Calculated properties

According to hybrid DFT (HSE06), In substituting for Bi (next to 8 Bi and 4 Sr) in SrCaBi6 [P4/mmm] (1 in 24) (remark: doubtful) has a density of states within about 0.4 eV of the Fermi level of 0.447 states/eV per atom.
According to DFT (r2SCAN), MgAgSn [I4/mmm] has a density of states within about 0.4 eV of the Fermi level of 0.333 states/eV per atom.
At the DFT (LDA) level, the (100) surface of Fr2AsOF5 [I4mm] (6.4 Å film) (remark: doubtful: it includes the strain energy of another functional's geometry) shows a surface energy of 0.16 J/m².
According to DFT (LDA), a freestanding sheet of PbClI [P3m1] (1 layer thick) has a calculated smallest direct gap of 2.906 eV.